Calculated properties

Compound	Symmetry	Case	Functional	Average DOS within approximately ±0.4 eV of the Fermi level [states/eV per atom]	Voigt–Reuss–Hill shear modulus [GPa]	Hill-averaged Young's modulus [GPa]	VRH Poisson's ratio	Polycrystalline longitudinal sound velocity [km s⁻¹]	Polycrystalline shear wave velocity [km s⁻¹]
Ti₄NiPt	P4/nmm	2/2 SL	GGA-PBEsol	0.815	68.88	181.2	0.316	5.554	2.882